Simulation summary

At the PET-OMat-S (machine-learned potential) level, PtFe4Ni3 (C2, No. 5) shows a lowest q = 0 optical phonon frequency ν_opt (minus sign if imaginary) of 99.21 1/cm.

At the PET-OMAD-S (machine-learned potential) level, Pb6SnSTe6 (R3m, No. 160) shows a lowest q = 0 optical phonon frequency ν_opt (minus sign if imaginary) of 23.44 1/cm.